Calculated properties

Cu2Ni (P-3m1) by GGA-PBEsol → theoretical band gap 0.00 eV
changchengite (BiIrS) by TASK → electron effective mass 0.40 m_e
C8H18N2O4 (C2/m), at 2 gigapascals by vdW-DF → theoretical band gap 4.77 eV
Se10Sn3V2 (P-3m1), at 4 gigapascals by PBEsol+DMFT → largest lasting moment of a d shell in the paramagnet 1.194 μB, largest instantaneous moment of a d shell 2.076 μB, mass enhancement of the quasiparticles 1.993